Calculated properties

Formula  Symmetry  System  Functional  Remark  Result
HfZrO₄ (hafnium zirconate)  No. 7  pair made of Hf-site Sc and O-site F, polar orthorhombic phase, alternating Hf/Zr (001) layers, charge state -2, O site coordinated by 2 Zr (2.04–2.16 Å) and 1 Hf (2.13 Å)  r²SCAN  -  q_Bader(Hf) for one atom 5.3 Å from the defect center 2.62 e; q_Bader(O) for one atom 5.8 Å from the defect center -1.35 e; q_Bader(Hf) for one atom 6.1 Å from the defect center 2.40 e
a-InGaO (In:Ga = 3:1)  -  O atom (bonded to 4 In at 2.13 to 2.42 Å), non-defective cell, melt-quench realization 7  r2SCAN with semicore states  such values missed their lab check; a learned potential made the glass  C_Q(¹⁷O) 2.40 MHz
GaN (gallium mononitride)  -  W interstitial defect, charge +2, spin 1, about Cs symmetry, nucleus: Ga with 4 N at 1.93 to 2.00 Å, 4.54 Å from the atom with the most spin  PBEsol on HSE06 geometries  -  ⁶⁹Ga quadrupole coupling constant 17.1 MHz; spin-up minus spin-down electron count in the atom's Voronoi cell 0.016 electrons
F2 adsorbed on amorphous HfO2 with 6.7 F per nm²  -  coverage 0.84 per nm², intact  r2SCAN+rVV10  partly dissociated, with a bond stretched by over 18%; one small patch, and a learned potential made the glass; the surface is metastable, as it has a lower form; at best metastable, as a reacted form is lower in r2SCAN+rVV10  surface distortion energy 0.30 eV; adsorbate deformation energy 0.77 eV; adsorbate-surface interaction energy E_int at the adsorbed geometry -1.57 eV; non-local van der Waals contribution to the adsorption energy -0.14 eV; ΔZPVE upon adsorption 0.03 eV; ω_max of the adsorbate (harmonic) 487 cm-1
cubic BAs  F-43m  Be migration by the interstitial mechanism, path: the lowest for long-range travel, charge +2  r²SCAN  not checked against measurements  E_m 1.22 eV; volume of migration, defined as +∂E_m/∂p 2.7 Å³; strain derivative of the migration barrier for biaxial strain in the (001) plane (tensile positive) -36 meV/%; minimum strain derivative of the migration barrier over orientations, uniaxial stress along [110] (tensile strain positive) -27 meV/%; largest (most positive) strain coefficient of the migration energy among orientations, under uniaxial tension along [110] -9 meV/%
arsenic vacancy near the Al₂O₃/In₀.₅Ga₀.₅As(110) interface  -  site 5.0 Å inside In₀.₅Ga₀.₅As from interface 1, where the upper (110) face of In₀.₅Ga₀.₅As meets Al₂O₃, with 2 Ga and 2 In nearest neighbours  HISS  one site in one model; a metastable level in HSE06; includes a wider rearrangement of the stack; the same calculation in HSE06 missed its lab check  energy of the 0/-1 transition level relative to the valence-band edge of In₀.₅Ga₀.₅As 0.62 eV
a single Sb adatom on Al(100)  -  -  transition-state theory on r2SCAN+rVV10  this method missed its lab check on barriers  adatom hop rate per path along the easy diffusion direction at 25 °C 0.29 s⁻¹; adatom hop rate per path along the easy diffusion direction at 100 °C 110 s⁻¹; adatom hop rate per path along the easy diffusion direction at 250 °C 95000 s⁻¹; adatom hop rate per path along the easy diffusion direction at 400 °C 4e+06 s⁻¹
rutile germanium(IV) oxide  No. 136  Mn interstitial defect  r2SCAN with HSE06 band edges  a lower state may be missing; an unsure finite-size correction  zero-phonon line (ZPL) for hole capture at q = +2 2.49 eV; reorganisation energy λ for hole capture by a centre of charge +2 1.24 eV; average phonon energy for hole capture in charge state +2 77 meV; lower-bound Huang-Rhys factor for capture of a hole by the defect with charge +2 16.1; crossing-point barrier for nonradiative multiphonon hole capture by the center in charge state +2 0.32 eV; 300 K emission peak width (FWHM) for capture of a VBM hole by the +2 charge state 0.77 eV
alpha-quartz silicon(IV) oxide  No. 154  pair made of a Cu interstitial defect and O-site C, total magnetization (μB): 2 for q = +1, 1 for q = 0  HISS  the spin is unsure; one vibration describes it poorly; such values missed their lab check  Huang–Rhys factor in charge state +1, starting from the geometry of charge state 0 54; effective mode energy in charge state +1, one-dimensional +1/0 configuration coordinate 15 meV; Huang–Rhys factor in charge state 0, starting from the geometry of charge state +1 86; effective mode energy in charge state 0, one-dimensional +1/0 configuration coordinate 13 meV; PL FWHM (0 K, electron capture, initial charge +1) 0.53 eV; 0 K emission peak width (FWHM) for capture of a VBM hole by the 0 charge state 0.49 eV
ZnSe (zinc monoselenide)  -  H interstitial defect, charge state +1  r²SCAN  -  distance between H and its nearest Se neighbour 1.48 Å; distance between H and its nearest Zn neighbour 2.09 Å; distance from H to each of its 2nd to 4th closest Zn neighbours 3.18 Å; distance from H to each of its 2nd to 4th closest Se neighbours 3.25 Å
aqueous conversion of [Fe(C4H5NO4)(H2O)3]⁺ (distorted octahedral, sextet, ligand bound by 1 amine N and 2 carboxyl O) to [Fe(C4H6NO4)(OH)(H2O)2]⁺ (octahedral, sextet, ligand bound by 1 amine N and 2 carboxyl O, protonated at carboxyl O)  -  balanced by liquid water; ligand, in any protonation state: iminodiacetate  LC-ωPBE-D3(BJ)/SMD//B3LYP-D4 with no outer waters  not checked against measurements  ΔG°(25 °C) 19.6 kJ mol⁻¹
hexagonal lanthanum sesquioxide  -  pair made of an O vacancy and La-site Zr, charge state +2, spin-1/2, near-C3v symmetry, at the O site coordinated by 4 La (mean distance 2.39 Å)  HSE06  -  net spin magnetization summed over all La sites 0.65 electrons; net spin magnetization summed over all O sites 0.30 electrons; net spin magnetization summed over all Zr sites 0.05 electrons
gas-phase protolysis Rh(C2H4)2(acac) + PH3 → Rh(C2H4)2(PH2) + Hacac  -  Hacac: acetylacetone (enol), acac: acetylacetonate  transition-state theory with Eckart tunneling on r2SCAN-D4//ωB97X-D3(BJ)  the same calculation in ωB97M-V missed its lab check on rates  log10 k_HPL at 100 °C (k in cm³/molecule/s) -22.1; log10 k_HPL at 200 °C (k in cm³/molecule/s) -20.2; log10 k_HPL at 300 °C (k in cm³/molecule/s) -18.8; log10 k_HPL at 400 °C (k in cm³/molecule/s) -17.9
splitting of Si(CH₃)₃(OH)* into co-products Si(CH₃)₂(OH)* and CH₃* on the (110) face of tungsten  -  -  RPBE//rev-vdW-DF2  not checked against measurements  ΔE_r (each adsorbed species calculated separately) -0.51 eV
elementary step AlH(CH₃)₂* → Al(CH₃)₂* + H* on RhAl(110) (Al/Rh termination, CH₂CHCH₂ precoverage 3.0 nm⁻²)  -  1.01 nm² surface supercell  rev-vdW-DF2  this method puts whole depositions too far uphill  ΔE_r (each adsorbed species calculated separately) -0.15 eV
amorphous In-Ga-Zn-O (In:Ga:Zn = 5:1:3)  -  O atom (bonded to 1 In and 2 Zn; 3.85 Å from the defect) at an O vacancy holding two H (charge +2; as one H on metal and a hydroxyl; the missing O was bonded to 2 In, 1 Ga and 1 Zn; nearest metals In at 2.2 Å, Zn at 2.2 Å, In at 2.3 Å, Ga at 2.3 Å and In at 3.4 Å)  LAK on r2SCAN geometries  such values missed their lab check; a learned potential made the glass; the sign means little, as η is near 1  C_Q(¹⁷O) -2.79 MHz
cubic diamond (carbon)  -  pair made of a substitutional Be atom and a substitutional As atom, charge 0, spin 1/2, about C3v symmetry, nucleus: C with 4 C at 1.53 to 1.56 Å, 3.73 Å from the atom with the most spin, mean of 3 alike  PBEsol on HSE06 geometries  -  isotropic ¹³C hyperfine coupling constant 10.6 MHz; dipolar ¹³C hyperfine coupling constant T (A∥ = a_iso + 2T) 3.66 MHz; spin-up minus spin-down electron count in the atom's Voronoi cell 0.029 electrons
Ge  Fd-3m  ordered alloy with Be on 1 of 16 Ge sites, neutral Ge15Be cell of symmetry R3m, in tension along [111], other stresses relaxed  r²SCAN  -  volume change at 15% tensile strain 10.0 %; volume change at 17.5% tensile strain 12.1 %; volume change at 20% tensile strain 14.1 %; volume change at 21.1% tensile strain 15.3 %; volume change at 22.5% tensile strain 16.6 %; volume change at 25% tensile strain 24.8 %
bilayer of α-In2Se3-type Al2Se3 (fourfold side down) on α-In2Se3-type Al2Se3 (fourfold side up) sliding from AcBbA BaAcB to AcBbA CbBaC stacking  -  stacking order: bottom → top, anions: uppercase  rev-vdW-DF2  not checked against measurements; sensitive to the choice of valence shells  interlayer binding energy (in AcBbA CbBaC stacking) 16.49 meV/Å²; peak interlayer shear stress (out of AcBbA CbBaC stacking) 296 MPa
nickel adatom on palladium (111)  -  -  PBEsol  the same calculation in r2SCAN+rVV10 missed its lab check on metal adatoms  ΔE_ads from the free atom (negative = exothermic) -4.039 eV
second transition state (TS2) of H₃O⁺-assisted hydrolytic cleavage of the Si–N bond in the Si3N4 cluster model Si(OH)₃–NHSiH₃ in water  -  2 further explicit waters, etchant at 1 mol/L, associative path; at this point: Si-N breaks and H transfer  B3LYP-D4/C-PCM  -  distance between the central Si and the leaving N 2.387 Å; magnitude of the imaginary vibrational frequency 177 cm-1
α-aluminum(III) oxide  -  pair made of Al-site Ga and O-site C, charge +3, spin 1/2, about C1 symmetry, nucleus: O with 1 C at 1.40 Å and 3 Al at 1.90 to 2.21 Å, 1.4 Å from the atom with the most spin  HSE06  -  ¹⁷O Fermi contact term -9.44 MHz; ¹⁷O dipolar hyperfine coupling T (A∥ = a_iso + 2T) -15.5 MHz; ¹⁷O quadrupolar coupling constant C_Q -7.89 MHz; η_Q 0.50; spin-up minus spin-down electron count in the atom's Voronoi cell 0.081 electrons; s-orbital spin population in the atom's PAW sphere 0.001 electrons
diffusion of the pair of substitutional S and a vacancy on Ni sites along the coincidence interface of NiAl(110) with Ru(0001)  -  coincidence lattice with 8:15 surface cells, θ = 30°, ε(Ru) = -0.2%, -2.2%  PBEsol  the same calculation in r2SCAN missed its lab check; an idealized interface  defect formation energy at the boundary minus that of the same defect in bulk NiAl -2.25 eV
bare θ-TaN(0001), ending in Ta  -  C atom (in C4H12NSi; bonded to 3 H and Si, and to Ta of the surface) of reacted SiMe2(NMe2)2 (split into C4H12NSi (on Ta) and C2H6N (on Ta)), adsorbate coverage of 1.12 per nm²  r2SCAN ΔSCF on r2SCAN+rVV10 geometries  not checked against measurements; the surface is metastable, as it has a lower form; other products may be lower  work-function-corrected C 1s BE shift (adsorbate-free surface Φ added) relative to C bonded to 3 H and Si in gas-phase Me2Si(NMe2)2 -0.67 eV; initial-state part of the C 1s shift (relative to C bonded to 3 H and Si in gaseous SiMe2(NMe2)2, after adding the adsorbate-free surface's work function) 2.23 eV; final-state (screening) part of the C 1s shift (relative to C bonded to 3 H and Si in gaseous SiMe2(NMe2)2, after adding the adsorbate-free surface's work function) -2.90 eV
platinum in place of an ruthenium atom in amorphous Ru₅₀Ti₅₀  -  averaged over sites  r²SCAN  not checked against measurements; a learned potential made the glass; sites were chosen for an easy hop of the host's atom  binding energy to a neighboring Ru vacancy (positive = attractive) 0.18 eV; energy barrier for hopping into an adjacent Ru vacancy 0.59 eV
Mo(C₆H₆)₂(g) + Si₂H₆(g) → MoSi₂(s) + 2 C₆H₆(g) + 3 H₂(g)  -  -  RPBE//rev-vdW-DF2  this method missed its lab check, putting depositions too far uphill  reaction energy without zero-point or thermal corrections -3.35 eV; Gibbs reaction energy at 200 °C, all gases at 1 bar each -5.06 eV; Gibbs reaction energy at 300 °C, all gases at 1 bar each -5.40 eV; Gibbs reaction energy at 400 °C, all gases at 1 bar each -5.73 eV
ZrO₂:Tb (Pca2₁, 6.25% cation-site substitution, 1.56% of O sites vacant for charge balance)  -  stress-free, one Zr₃₀Tb₂O₆₃ SQS, homogeneous ferroelectric reversal along the tetragonal-mediated path  HSE06 on r2SCAN+rVV10 geometries  not checked against measurements  ΔE_sw (switching barrier) 27.1 meV per formula unit
amorphous In-Ga-Zn-O (In:Ga:Zn = 1:2:1)  -  O atom (bonded to 3 Ga; 3.26 Å from the defect) at interstitial H (charge +1; as a hydroxyl; nearest metals Ga at 2.5 Å, Zn at 2.5 Å, Zn at 2.6 Å, In at 2.8 Å and Ga at 3.0 Å)  r²SCAN  not checked against measurements; a learned potential made the glass; without the cell's charged background, about 0.2 eV higher per unit of positive charge; with the core hole its sign may differ  initial-state O 1s core-level binding energy shift relative to the O average in the defect-free film 0.88 eV; O 1s binding energy shift without final-state effects, relative to the same atom in the absence of the defect -0.20 eV
the reaction Ir(MeCp)(cod)* → Ir(cod)* + (MeCp)* on Ir(111) precovered with 5.0 O per nm²  -  1.61 nm² cell, cod: 1,5-cyclooctadiene  r2SCAN+rVV10//rev-vdW-DF2  the same calculation in rev-vdW-DF2 missed its lab check on clean surfaces' barriers; the barrier may be too high, as the path starts above the reactants' lowest state; the saddle is mainly another motion than the bond's breaking  energy barrier for the surface reaction from the adsorbed initial state 0.99 eV
bare Si(111), with adatoms and rest atoms (2×2)  -  C atom (bonded to 3 H and C) of intact adsorbed acetic acid, adsorbate coverage of 0.65 per nm²  PBEsol ΔSCF on r2SCAN+rVV10 geometries  not checked against measurements; the real surface's full reconstruction is left out; at best metastable, as a reacted form is lower; a bond of the surface opens  C 1s binding energy shift relative to C bonded to 3 H and C in gas-phase AcOH -1.93 eV
am-In₂O₃  -  In atom (bonded to 5 O at 2.08 to 2.23 Å), non-defective cell, melt-quench realization 7  LAK on r2SCAN geometries  such values missed their lab check, which had only other elements; a learned potential made the glass  ¹¹⁵In quadrupolar coupling constant C_Q 274 MHz
amorphous Si3N4 with 4.3 F and 4.3 NH per nm²  -  C atom (bonded to 2 H, O and C) of intact adsorbed EtOH, coverage 0.86 per nm²  PBEsol ΔSCF on r2SCAN+rVV10 geometries  its lab check passed, but had no case like this; one small patch, and a learned potential made the glass; the surface is metastable, as it has a lower form  C 1s core-level binding energy (CLBE, from the surface's pre-adsorption vacuum level, aligned to one measured peak) 292.13 eV